Simulation summary

formula & space group & system & method & remark & CBM effective mass [m₀] \\
\hline
Hf3ZrO8 & Pmm2 & - & PBEsol & - & 0.94 \\
lithium bismuthate (LiBiO3) & R-3, #148 & - & SCAN & - & 0.38 \\
Ge2Si & I-4m2, #119 & - & r2SCAN & - & 0.24 \\
InAl2Sb3 & P3m1, #156 & at 4.5 GPa & PBEsol & - & 0.32 \\
WSSe & P3m1 & +0.8% biaxial strain in the (0001) plane & GFN1-xTB (tight binding) & doubtful & 0.91 \\
InGaSe2 & - & sheet & WC & - & 0.15 \\
SnSiGe2O8 & P-1, #2 & +1% biaxial strain in the (001) plane, other dimensions held & MS2 & - & 0.24 \\
edgarbaileyite (Hg6Si2O7) & - & +0.8% uniaxial strain along [100] & LDA & - & 0.65 \\
CsF & - & sheet & r2SCAN & - & 0.86 \\
LiAuO & Cmme, #67 & - & PBEsol & - & 0.48 \\
Y3AlO6 & Cm & - & PBE & - & 0.50 \\
InAlS3 & P63/mmc & - & LDA & - & 0.14 \\
HZO (HfZrO4) & P-4m2, #115 & at 6 GPa & PBE & - & 0.85 \\
Mo2S3Se & P3m1, #156 & +1.2% uniaxial strain along [1-100] & LDA & doubtful & 0.58 \\
WMoS2Se2 & P-6m2 & +0.75% uniaxial strain along [1-100] & PBE+D3(BJ) & doubtful & 0.52 \\
YScGaN3 & I4mm, #107 & - & optB86b-vdW & doubtful & 0.28 \\